Calculated properties

When NaHF2 (R-3m) (at 4 GPa) is calculated with PBE0, the calculated lowest direct bandgap is 10.39 eV.
We ran HSE06@PBE on perovskite KMgF₃ and found that its calculated lowest direct bandgap is 9.832 eV.
When AlSb (F-43m) (+3% uniaxial strain along [001]) is calculated with GW (G0W0 from PBE), the calculated lowest direct bandgap is 2.160 eV. Experiment gives unstrained AlSb (zincblende, F-43m) a smallest direct gap of 2.39 eV (0 K).
When alpha-BeSO₄ (under biaxial strain of +2.4% in the (001) plane, other dimensions fixed) is calculated with HSE06@PBE, the calculated lowest direct bandgap is 8.971 eV.